Calculated properties

Compound	Symmetry	Theory	Remark	Result
Sr4SnSbO	Cmcm	r2SCAN+rVV10	-	D(E_F) 0.48 per eV per atom
monoclinic Ga2 Sn4 Sr3	C2/m	r2SCAN	-	bare conduction-electron plasma energy E_p 1.66 eV; lowest bare plasma energy over all polarisations 0.95 eV; lowest plasmon energy 12.10 eV; total solar absorptance of an opaque surface 48 %; T_vis of a 10 nm film 19 %; energy width ΔE of the hyperbolic window 0.00 eV
Y5PtIn4	P4/mmm	r2SCAN	metallic, and in good metals electrons carry most of the heat	B/G 2.39; longitudinal speed of sound 3.86 km/s; v_t 2.00 km/s; mean sound velocity v_m 2.24 km/s; T_D 226 K; κ_min 0.51 W/(m K)
monoclinic I1 O6 Sb4	C2/m	r2SCAN+rVV10	-	average Bader volume of Sb 19.1 Å^3; average Bader volume of O 13.7 Å^3; average Bader volume of I 43.1 Å^3
triclinic Ca1 F6 Nb1	P-1	r2SCAN	-	average Bader charge of Ca 1.72 e; average Bader charge of Nb 2.76 e; average Bader charge of F -0.75 e
orthorhombic Ce2 N4 U1	Pbam	r2SCAN	-	Ce atomic magnetic moment μ(Ce) 0.70 Bohr magnetons; U atomic magnetic moment μ(U) 0.36 Bohr magnetons
NiPt6Sb	Fmmm	r2SCAN	-	enthalpy of formation -0.10 eV atom⁻¹
orthorhombic Ge4 Ir5 Sr2	Fmmm	r2SCAN	-	average Bader volume of Sr 17.9 Å^3; average Bader volume of Ir 22.4 Å^3; average Bader volume of Ge 15.4 Å^3
Zr3Co3Ga	Cmcm	r2SCAN	-	d_NN(Co–Co) 2.34 angstrom; minimum Co–Ga interatomic distance 2.45 angstrom; minimum Zr–Co interatomic distance 2.47 angstrom
tetragonal Ca1 Cu4 Ga8	I4/mmm	r2SCAN	-	average Bader charge of Ca 1.33 e; average Bader charge of Cu -0.23 e; average Bader charge of Ga -0.05 e
monoclinic Ba1 Ni2 Sn2	C2/m	r2SCAN	-	PDOS(E_F) of barium 5d orbitals per eV per atom of Ba 0.32; PDOS(E_F) of nickel 3d orbitals per eV per atom of Ni 0.46; PDOS(E_F) of tin 5s orbitals per eV per atom of Sn 0.048; PDOS(E_F) of tin 5p orbitals per eV per atom of Sn 0.38
tetragonal In3 La4 Mg1	I4/mmm	r2SCAN	-	unscreened plasma frequency 2.45 eV; rms electron group velocity at E_F 2.83 ×10⁵ m/s; ρλ 27.0 ×10⁻¹⁶ Ω m²; plasma frequency along the direction where it is lowest 2.43 eV; max. plasma freq. 2.49 eV; product of bulk resistivity and mean free path (ρ_0λ) along the optimal axis 26.1 ×10⁻¹⁶ Ω m²